Computed values

Formula  Case  Theory  Bader charge of the In atom in the top atomic layer [e]  q_Bader(In), second atomic layer [e]  q(In) from Bader partitioning, layer 3 [e]  q(In), Bader, 4th atomic layer [e]  QTAIM charge of the In atom in the sixth atomic layer [e]
adsorbate-free AlAs(110)  neutral In atom on Al's site, in-plane supercell area 1.36 nm²  r²SCAN+rVV10  0.77  0.80  0.81  0.84  0.84